First-principles data

gaseous RhCp(SMe2), name: (cyclopentadienyl)(dimethyl sulfide)rhodium / binary-encounter-Bethe (BEB) theory on Hartree-Fock orbitals with an ωB97M-V threshold (remark: not checked against measurements; Hartree-Fock's electronic state may differ from DFT's; a ground state's spin is unsure) / maximum total electron-impact ionization cross section 26.7 Å² / energy of the electron-impact ionisation cross-section maximum 72 eV
gas-phase dissociation SiH2Ph → SiH2 + Ph / ωB97M-V//ωB97X-D3(BJ) (remark: not checked against measurements) / ΔE_diss(0 K) 3.15 eV
MoSi₂ (molybdenum disilicide) (I4/mmm), (110)-oriented surface, structure type C11b, slab: 15.8 Å, surface cell: 1×1, relaxed, layer spacing at cleavage plane: 2.26 Å, termination: Mo + Si on each face / r²SCAN / vacuum work function 4.08 eV [experimental value: MoSi2 (I4/mmm): work function = 4.73 eV]
amorphous Ta₂O₅ with 4.7 OH/nm², MoO2Cl2 adsorbed on a full inhibitor layer of butylphosphonic acid (bound by BuPO3H2 + OH* → PC4H10O3* + H2O; 4.7 per nm²), less one molecule per cell,, cell footprint 1.27 nm² / ωB97M-V//r²SCAN+rVV10 (remark: not checked against measurements; one patch of a glass that a learned potential made; the reference layer relaxed to a lower form; the slab has a lower form) / molecular adsorption energy, E(surface + molecule) − E(surface) − E(molecule) -1.30 eV
dissociative electron capture by gaseous WCl₅(SH) to give WCl₄(SH) + Cl⁻ / r²SCAN-D4//ωB97X-D3(BJ) (remark: not checked against measurements) / reaction threshold energy from thermochemistry at 0 K -1.50 eV
SiO2 on the polar faces of 4H-SiC (model 3), Si atom (bonded to 4 C at 1.78 to 1.93 Å; 1.8 Å from the defect's centre; 1.3 Å into the 4H-SiC from the interface at the C face (000-1) of 4H-SiC) at a C dangling bond (backed by three Si) (charge -1; 0.8 Å into the 4H-SiC from the interface at the C face (000-1) of 4H-SiC) in a stack / r²SCAN ΔSCF on HSE06 geometries (remark: atoms' shifts narrowly missed their lab check; one small model of the interface; the frozen core made Si's shifts 12% too large in test molecules) / EB(Si 2p) − ⟨EB⟩(Si 2p inside defect-free 4H-SiC) -1.18 eV
Al (Fm-3m), Ti-H pair (Ti on Al's site and interstitial H), 108-site supercell / r²SCAN / Ti–H separation in the most stable configuration found 1.79 Å
the gas-phase reaction TiCl3(OPh) → TiCl3 + OPh / CCSD(T)//PBE0-D3(BJ) (remark: not checked against measurements) / bond-breaking enthalpy at 298 K 331.0 kJ/mol
gas-phase dissociative ionization e⁻ + Ir(chd) → Ir + chd⁺ + 2 e⁻, chd: 1,3-cyclohexadiene / ωB97M-V//ωB97X-D3(BJ) (remark: not checked against measurements; unsure, as CCSD(T) disagrees; includes a large, rough spin-orbit shift) / reaction threshold energy from thermochemistry at 0 K 10.01 eV
gas-phase dissociative ionization e⁻ + Ga(EtCp)Me2 → Ga(EtCp)Me⁺ + CH3 + 2 e⁻ / ωB97M-V//ωB97X-D3(BJ) (remark: not checked against measurements) / reaction threshold energy from thermochemistry at 0 K 8.30 eV
amorphous SiO₂ with 4.1 OH groups/nm², N atom (in a molecule with no bond to the surface; bonded to 2 C and Ta; accepting an H bond from O) of intact adsorbed Ta(NMe2)5, adsorption density 0.69 nm⁻² / r²SCAN ΔSCF on r²SCAN+rVV10 geometries (remark: its lab check passed, but had no case like this; one small patch, and a learned potential made the glass; the surface is metastable, as it has a lower form; at best metastable, as a reacted form is lower) / N 1s XPS binding energy referred to the vacuum level of the surface before adsorption and calibrated to a single measured peak 403.70 eV
polar orthorhombic (Pca21) HfO₂ with La on 12.5% of the cation sites and Mo on 6.25% of the cation sites, relaxed lattice parameters and positions (zero stress), one Hf₂₆La₄Mo₂O₆₄ SQS, no configurational averaging / r²SCAN+rVV10 (remark: not checked against measurements) / a-axis length 5.326 Å / b lattice parameter 5.106 Å / c-axis length 5.123 Å
F-covered amorphous HfO₂ (6.7 F atoms/nm²), reaction HfH3* + F* → Hf vacancy + HfH3F(g) at a top Hf atom (originally bonded to 5 F and 1 O), simulation cell with a 1.19 nm² cross-section parallel to the surface / r²SCAN+rVV10 (remark: not checked against measurements; one patch of a glass that a learned potential made; the surface is metastable, as it has a lower form) / E_des(etch product) 4.90 eV
surface reaction CH₂CNC_ads → CH₂C_ads + CN_ads on RuAl(100), Al termination / harmonic transition-state theory on rev-vdW-DF2 (remark: this method missed its lab check on barriers) / log₁₀ of the forward rate constant kf (s⁻¹) at 200 °C 0.8 / log₁₀ of the forward rate constant kf (s⁻¹) at 300 °C 2.7 / log₁₀ of the forward rate constant kf (s⁻¹) at 400 °C 4.1 / log10 of the reverse rate coefficient in s⁻¹ per surface site at 300 °C, for unit coverages of the reacting species -0.1
wurtzite ZnO (P63mc), N on O's site next to N on O's site, charge -1, spin 1/2, about Cs symmetry, nucleus: Zn with 1 N at 1.96 Å and 3 O at 1.98 to 2.00 Å, 1.96 Å from the atom with the most spin / PBEsol on HSE06 geometries (remark: the isotropic part lacks core polarization) / ⁶⁷Zn Fermi contact parameter a 17.3 MHz / ⁶⁷Zn dipolar hyperfine coupling T (A∥ = a_iso + 2T) 5.06 MHz
oxygen-deficient Al-doped rutile TiO₂ (2 Ti-site Al and 1 O vacancy in 16 f.u.), most stable of the configurations considered, (110) layer coherent with IrO₂, sp. gr. Cm, a ≤ b (ideal rutile axes), single domain at 0 K, cell shape and volume fixed / PBEsol (remark: the same calculation in r2SCAN+rVV10 missed its lab check; the rutile cell can't hold a distortion that may lower it; for one orientation of the dopants; the cell is polar, so this may be a frozen ferroelectric's response; undoped rutile TiO2 comes out much too soft) / lowest principal value of the static dielectric constant κ 46.7 / middle principal value of the diagonalised static permittivity tensor 70.3 / largest eigenvalue of the static dielectric tensor 74.4
a-Si₃N₄ surface bearing 4.3 NH₂ groups and 4.3 NH groups per nm², reaction N-H* + Hf(OiPr)4 → N-Hf(OiPr)3* + iPrOH (Hf(OiPr)4 = tetraisopropoxohafnium) at a full inhibitor layer of acetic acid (bound by AcOH + NH2* → C2H3O2* + NH3; 4.3 per nm²), less one molecule per cell,, cell footprint 1.16 nm² / r²SCAN+rVV10 (remark: one patch of a glass that a learned potential made; the slab has a lower form) / TS bond length of the reacting H–O pair 1.14 Å / TS bond length of the reacting Hf–N pair 2.58 Å / TS bond length of the reacting N–H pair 1.42 Å / TS bond length of the reacting Hf–O pair 2.15 Å
GaAs (gallium arsenide), P dopant on a Ga site (P_Ga), charge 0, atom: As with 3 Ga at 2.42 Å, 2.2 Å from the defect / r²SCAN ΔSCF (remark: such values missed their lab check; metastable, as the same atoms form a lower defect; one k-point can split like atoms by about 0.3 eV) / change in arsenic 3d binding energy from its perfect-crystal value -0.71 eV / As 3d BE shift due to initial-state effects, relative to the perfect lattice -0.72 eV / core-hole screening component of the arsenic 3d XPS chemical shift vs. the defect-free crystal 0.01 eV
amorphous In-Ga-Zn oxide (In:Ga:Zn = 10:1:1), Zn atom (neighbours O at 1.91, 1.93, 2.00 and 2.06 Å; nearest metal In at 2.84 Å), defect-free, quenched sample 3 / LAK ΔSCF on r²SCAN geometries (remark: not checked against measurements; a learned potential made the glass) / Zn 2p XPS binding energy shift vs. the mean over Zn atoms in the defect-free film 0.44 eV
gaseous MoCpI(CO)2 / ωB97X-D3(BJ) / molecular dipole moment 4.91 D
gas-phase reaction ZnMe(NCO) → ZnMe + NCO / ωB97M(2)//PBE0-D3(BJ) (remark: not checked against measurements) / bond-breaking enthalpy at 298 K 454.3 kJ/mol
interstitial O at the asymmetric 40.5° grain boundary (5 -14 3)/(-5 -13 6) (Σ23) in bcc Mo, site ranked 1 of 86 from the most stable by a learned potential, 0.66 solute atoms per nm² / r²SCAN (remark: not checked against measurements) / ΔE_seg (reference: solute at its most stable site in bulk Mo, negative = favourable) -2.51 eV
reaction Pt(MeCp)(CH3)* → Pt(CH3)* + (MeCp)* on Si-terminated PtSi(011) (axes b < a < c) / r²SCAN+rVV10//rev-vdW-DF2 (remark: this method puts whole depositions too far uphill) / reaction energy at infinite separation of the adsorbed species -0.44 eV
head-to-tail 90° (011) wall in oIII-phase (Pca21) Hf₀.₇₅Zr₀.₂₅O₂, a twin that exchanges b and c, by the operation (-a,c,b), cations ordered with one Zr in each 12-atom cell / r²SCAN+rVV10 (remark: not checked against measurements) / computed band-gap energy (of a single domain, on the supercell's k-mesh) 4.70 eV / computed band-gap energy (with the walls, on the supercell's k-mesh) 4.31 eV / valence-band offset relative to a single domain 0.09 eV / Ec − Ec(single domain) -0.29 eV / size of the potential step across the wall 0.36 eV